Computed values

Task: estimate the r2SCAN+rVV10 result for single Na atom on suspended h-BN monolayer with a tetravacancy centred on one N whose 6 edge atoms are substituted by O (in its adsorbed configuration).
Answer: net Bader charge of Na 0.82 e, site-projected moment of Na (Hirshfeld scheme) 0.24 μB, total magnetization 1 μB, nearest-neighbor Na–O distance 2.54 Å and nearest-neighbor Na–B distance 2.95 Å

Q: What does DFT (r2SCAN) give for Na_Zn at the (10-10) IDB* inversion domain boundary in hexagonal zinc oxide (ZnO) (P6<sub>3</sub>mc) (charge state -1)?
A: The Q<sub>Bader</sub>(Na), site nearest the fault plane is 0.86 e, the d<sub>NN</sub>(Na), site closest to fault plane is 2.159 Å, the net atomic charge of Na from Bader analysis, far from the fault is 0.86 e and the d<sub>NN</sub>(Na) far from the fault is 2.176 Å.

Q: What does DFT (r2SCAN) give for an additional sodium atom in the amorphous TiO<sub>2</sub> matrix (charge +1 e, most stable site in each amorphous cell, cell-averaged) (remark: a learned potential made the glass)?
A: The net Bader charge of Na is 0.89 e and the total magnetization is 0 μB.

Q: What does DFT (r2SCAN) give for an interstitial Na atom in organosilicate glass (SiCOH) with one methyl per three Si atoms (charge: 0, configurational average over supercells) (remark: the glass is a bond-switching model; charge or spin leaves the guest in some cells)?
A: The Bader charge of Na at the migration saddle point is 0.63 e, the total spin moment at the transition state (TS) of the hop is 1 μB, the shortest interatomic distance to Na at the migration transition state is 2.43 Å and the network deformation energy of the glass in the activated state of the diffusion hop is 0.18 eV.

Q: What does DFT (r2SCAN) give for Na interstitial at the (111) coherent twin boundary in cubic indium arsenide (InAs) (F-43m) (ortho-twin, in the +1 charge state)?
A: The Bader charge of Na at the lowest-energy site in the fault is 0.82 e, the distance between sodium and its closest atom at the energetically most favorable site in the fault is 2.875 Å, the net atomic charge of Na from Bader analysis, far from the fault is 0.80 e and the d<sub>NN</sub>(Na) far from the fault is 2.714 Å.

Task: estimate the DFT (r2SCAN) result for interstitial Na in hexagonal tungsten carbide (WC) (P-6m2).
Answer: Na Bader charge 0.65 e, Na site moment, m(Na) 0.0 μB, relaxation volume ΔV<sub>rel</sub> 13.6 Å³, shortest Na-C interatomic distance 1.90 Å and shortest Na-W interatomic distance 2.32 Å

Task: estimate the r2SCAN+rVV10 result for one Na atom on free-standing graphene with a 21.8° tilt boundary of pentagons and heptagons (where it lands).
Answer: net Bader charge of Na 0.92 e and nearest-neighbor Na–C distance 2.58 Å